Calculated properties

[PBEsol] Sr2ScIn3O8 (R-3m), on the lattice of Sr2In3GaO8 (remark: doubtful): hole mass (harmonic mean over directions) = 2.029 m_e
[TASK] orthorhombic WGeO4 (Pnna, No. 52), biaxial ε∥ = +2%, (001) plane: hole mass (harmonic mean over directions) = 2.635 m_e
[MS0] rhombohedral Al7P2As3Sb2 (R3m, No. 160): hole mass (harmonic mean over directions) = 0.325 m_e
[r²SCAN] tetragonal ordered Mg0.5Cd0.5O (P4/nmm, No. 129) (remark: doubtful): hole mass (harmonic mean over directions) = 0.760 m_e